compound & space group & case & method & remark & result \\
\hline
lithium magnesium indium selenide LiMg$_{2}$InSe$_{4}$ & Ama2, #40 & - & mBEEF & - & electron effective mass 0.22 m0 \\
orthorhombic Ba$_{2}$SiO$_{4}$ & Pnma, #62 & Sr$_{Ba}$ (7-fold site), 1 in 8 & PBEsol & - & substitution energy -0.16 eV \\
strontium zinc phosphide Sr$_{2}$Zn$_{2}$P$_{3}$ & P$\bar{1}$, #2 & Pb$_{P}$ (4-fold site), 1 in 12 & HSE06 & - & theoretical maximum gap around the Fermi energy 0.450 eV; theoretical energy separation between the highest filled and lowest empty states 0.000 eV \\
SnSb$_{2}$Te$_{4}$ & R$\bar{3}$m, #166 & Ti$_{Sb}$, 1 in 8 & SevenNet-l3i5 (machine-learned potential) & doubtful: it includes the strain energy of another functional's geometry & substitution energy -1.18 eV \\
YTaN2O & Pmc21 & (110) surface, 12.5 Å film & r2SCAN+D3(BJ) & - & ionization potential 6.04 eV \\
Ca5S4Se & C2/m & - & HSE06 & - & theoretical electronic band gap 3.26 eV \\
scandium indium tungsten oxide ScInW$_{2}$O$_{8}$ & P$\bar{3}$m1, #164 & - & HSE06 & - & unit-cell edge length a 5.853 Å; length of lattice vector c 7.548 Å; crystallographic density D$_{x}$ 4.860 g/cm^3; mean distance to the closest neighbouring atom 1.901 Å; average nearest-neighbor distance around W (CN = 4) 1.777 Å \\
Sr2ScBiO6 & P21/c & (010) surface, 8.7 Å film & r²SCAN & - & theoretical minimum direct band gap 1.424 eV \\
intermetallic Co$_{3}$Pt$_{2}$Ni$_{4}$(100) surface & C2/m, #12 & 11.4 Å film & HSE06 & - & theoretical electronic band gap 0.00 eV \\
SbSe2 & C2/m & - & HSE06+D3 & - & volume per atom 28.5 Å^3/atom \\
intermetallic Nb$_{4}$W$_{3}$Mo$_{2}$ & P$\bar{3}$m1, #164 & - & SevenNet-l3i5 (machine-learned potential) & - & compression modulus 223 GPa \\
intermetallic FeAl$_{6}$ & Cmcm, #63 & Hf$_{Al}$ (site 2 of 3), 1 in 24 & vdW-DF3-opt1 & - & density of states N(E) averaged over approximately E$_{F}$ ± 0.4 eV 0.364 states/eV per atom \\
intermetallic Mg$_{4}$PdAg$_{2}$ & R$\bar{3}$m, #166 & Mg$_{Pd}^{0}$, 28-atom cell, from the pure elements & OFR2 & doubtful: it includes the strain energy of another functional's geometry & defect formation energy 1.35 eV \\
iron boride FeB & Cmcm, #63 & Sc$_{Fe}$, 1 in 12 & r2SCAN+rVV10 & - & density of states N(E) averaged over approximately E$_{F}$ ± 0.4 eV 0.495 states/eV per atom; spin polarization near the Fermi level -29.02 %; net spin magnetic moment per cell 21.68 Bohr magnetons; maximum spin magnetic moment on a single atom 2.264 Bohr magnetons \\
manganese silicide Mn$_{3}$Si & Fm$\bar{3}$m, #225 & Na$_{Si}$, 1 in 8 & PBEsol+DMFT & - & largest long-lived d-shell local moment in the paramagnetic state 3.155 Bohr magnetons; largest instantaneous d-shell magnetic moment 3.407 Bohr magnetons \\
Pb$_{8}$S$_{3}$SeTe$_{4}$ & R$\bar{3}$m, #166 & Li$_{i}^{0}$, 32-atom cell, from the pure elements & HSE06 & doubtful: it includes the strain energy of another functional's geometry & defect formation energy -0.30 eV \\